Task: estimate the HSE06@PBE result for Al6 N5 P1 (Cm, No. 8).
Answer: calculated direct gap Eg,dir 1.577 eV